Computed values

PbAl₂Se₂S₂ (#66) / r2SCAN+rVV10 shifted to the HSE06 gap / n (E ∥ a, λ = 589 nm) 2.70 / refractive index n_b at 589 nm 2.89 / n_c(589 nm) 2.75
S₂O₆I₂F₂ (#19) / r2SCAN+rVV10 shifted to the HSE06 gap / n (E ∥ a, λ = 589 nm) 1.92 / refractive index n_b at 589 nm 1.87 / n_c(589 nm) 2.02
RbAu₃Se₂ (#164) / r2SCAN+rVV10 shifted to the HSE06 gap / ordinary-ray index of refraction at a wavelength of 589 nm 3.07 / n_c(589 nm) 2.76
TlScSnCl₆ (#149) / r2SCAN+rVV10 shifted to the HSE06 gap / ordinary-ray index of refraction at a wavelength of 589 nm 2.04 / n_c(589 nm) 1.94
lanthanum aluminum oxide (#2) / r2SCAN shifted to the HSE06 gap / refractive index at 589 nm in a direction 38° from the a axis 1.84 / refractive index for 589 nm light polarised at an angle of 44° to the b-axis 1.86 / n(589 nm) at 29° from c 1.88
La₃PuO₈ (#63) / r2SCAN shifted to the HSE06 gap / n (E ∥ a, λ = 589 nm) 2.34 / refractive index n_b at 589 nm 2.33 / n_c(589 nm) 2.36
TlOsF₆ (#166) / r2SCAN shifted to the HSE06 gap / ordinary-ray index of refraction at a wavelength of 589 nm 1.71 / n_c(589 nm) 1.72
RbPaF₆ (#67) / r2SCAN+rVV10 shifted to the HSE06 gap / n (E ∥ a, λ = 589 nm) 1.50 / refractive index n_b at 589 nm 1.49 / n_c(589 nm) 1.55
Mg₂NiTa₂O₈ (#15) / r2SCAN+U shifted to the HSE06 gap / refractive index n_b at 589 nm 2.02 / refractive index at 589 nm in a direction 35° from the a axis 2.02 / n(589 nm) at 35° from c 2.06
BaAgTaS₄ (#11) / r2SCAN+rVV10 shifted to the HSE06 gap / refractive index n_b at 589 nm 2.53 / n(589 nm) at 23° from c 2.60 / refractive index at 589 nm in a direction 38° from the a axis 2.68
Ba3SmRhO6 (R-3c) / r2SCAN shifted to the HSE06 gap / ordinary-ray index of refraction at a wavelength of 589 nm 2.13 / n_c(589 nm) 2.25
AgRhF₄ (#15) / r2SCAN shifted to the HSE06 gap / refractive index n_b at 589 nm 1.82 / n(589 nm) at 59° from c 1.84 / refractive index at 589 nm in a direction 21° from the a axis 1.97